Q: What does HISS give for PbSnLa4O10 (P2/m)?
A: The longitudinal wave speed cL in a polycrystal is 5.749 km s⁻¹, the transverse sound velocity vt of the polycrystalline aggregate is 3.016 km s⁻¹ and the elastic Debye temperature θD is 420.5 K.

Task: estimate the r2SCAN+SOC result for a neutral Te vacancy (site 4 of 4) in PtSeTe (P3m1) (36-atom cell, from the pure elements) (remark: doubtful: it includes the strain energy of another functional's geometry).
Answer: formation enthalpy 1.39 eV

Q: What does DFT-PBEsol give for the (100) surface plane of Rh3Ru (I4/mmm) (t_film = 9.4 Å) (remark: doubtful)?
A: The DOS within ~0.2 eV of EF is 1.284 states/eV per atom.

Task: estimate the HSE06+D3(BJ) result for SiS2 (P42/nmc).
Answer: electron effective mass 0.38 m_0

Q: What does N12 give for the Cu_{Cd} defect (site 1 of 3) in ZnCd3Mg2S6 (P3m1) (substitution level 1/12) (remark: doubtful: it includes the strain energy of another functional's geometry)?
A: The energy of substitution is 1.60 eV.

Task: estimate the DFT (LDA) result for the (101) surface plane of In4Ca9 (I4/m) (t_film = 14.7 Å) (remark: doubtful: it includes the strain energy of another functional's geometry).
Answer: surface energy per unit area 0.69 J/m²

Q: What does DFT-HSE06 give for the Mn_{i}^{0} defect in Mn (P63/mmc) (36-atom supercell)?
A: The DOS within ~0.4 eV of EF is 0.784 states/eV per atom.

Task: estimate the DFT-PBEsol result for TaV3Ga2C2 (P3m1).
Answer: mean atomic volume 12.2 Å³ per atom

Q: What does MACE-MPA-0 (machine-learned potential) give for Rh3Mn2Ge (P-3m1)?
A: The c44 is 60.30 GPa, the VRH Poisson's ratio is 0.356, the longitudinal wave speed cL in a polycrystal is 5.528 km s⁻¹, the transverse sound velocity vt of the polycrystalline aggregate is 2.612 km s⁻¹ and the elastic Debye temperature θD is 362.3 K.

Task: estimate the SevenNet-0 (machine-learned potential) result for SnInNi2Co2Sb2 (Pmm2).
Answer: bulk modulus B 119 GPa

Task: estimate the DFT-PBEsol result for the (110) surface of Zr2Pt2GaBi (I-42d) (11.2 Å film).
Answer: surface energy per unit area 1.72 J/m²

Task: estimate the DFT-r2SCAN result for the (0001) surface of Ca3InN3 (P63/m) (5.0 Å film).
Answer: electron affinity 2.69 eV

Q: What does DFT-r2SCAN give for the Vac_{Zr}^{0} defect in NbZrHfN3 (P-6m2) (48-atom host supercell, chemical potentials taken from the elemental phases)?
A: The formation enthalpy is 3.23 eV.

Task: estimate the HLE16 result for Sn3SiGe2N8 (Cm) (remark: doubtful).
Answer: relative permittivity εr (electronic contribution, averaged over directions) 6.603 and directionally averaged long-wavelength refractive index 2.570

Task: estimate the DFT-r2SCAN result for BiCuYb (P63mc) (remark: doubtful).
Answer: DOS within ~0.2 eV of EF 0.819 states/eV per atom

Q: What does MS0 give for the (100) surface plane of AgLiSO4 (I-4) (t_film = 7.6 Å)?
A: The IP is 6.78 eV.